Calculated properties

Within rev-vdW-DF2, the band of the bend of OH bonded to two Hf (the higher in wavenumber of 2 such; one mode per cell) at the reacting site before the step O-H* + O-MoO2Cl* → (O)2MoO2* + HCl (earlier: MoO2Cl2 binds at O-H and loses Cl as HCl) on HfO2(001) (monoclinic, hydroxylated, 7.6 bridging OH/nm²) (1.1 nm² cell) (remark: such values missed their lab check in r2SCAN+rVV10) is found to have a harmonic wavenumber of 1213 cm-1.
The band of the O-H stretch of OH bonded to Si (the lower in wavenumber of 2 such; one mode per cell) at the reacting site after the step Y-O-H* + HfCl4 → Y-O-HfCl3* + HCl (earlier: YCp3 binds at O-H and loses Cp as CpH, then H2O replaces the grafted group's Cp with OH, releasing CpH (twice)) on hydroxylated (101) face of α-cristobalite SiO2 with 4.9 OH nm⁻² present as single silanols (1.6 nm² cell) was studied in r2SCAN+rVV10 (remark: such values missed their lab check in r2SCAN+rVV10; one OH had gained or lost an atom beforehand, which the equation doesn't show; the product may have lower forms), where its harmonic wavenumber equals 3756 cm-1, its anharmonic wavenumber (Morse estimate) equals 3564 cm-1 and its harmonic wavenumber with D in place of H equals 2736 cm-1.
Within r2SCAN+rVV10, a gain peak (mostly the symmetric C-H stretch of CH2 bonded to C and three Ru) in the infrared difference spectrum (after less before, reacting groups only, field normal to the surface, 20 cm-1 line width) of the step ZnEt2 → ZnEt* + Et* on uncovered (0001) face of ruthenium (1.0 nm² cell) (remark: such values missed their lab check in r2SCAN+rVV10; the product may have lower forms) is found to have a harmonic wavenumber of 2374 cm-1.
The band of the Ir-H stretch of IrH bonded to 9 Ir (one mode per cell) at the reacting site before the step C5H5* + H* → CpH (earlier: CpH dissociates at a bond to H) on uncovered (111) face of iridium (1.0 nm² cell) was studied in PBEsol (remark: such values missed their lab check in r2SCAN+rVV10), where its harmonic wavenumber equals 2162 cm-1.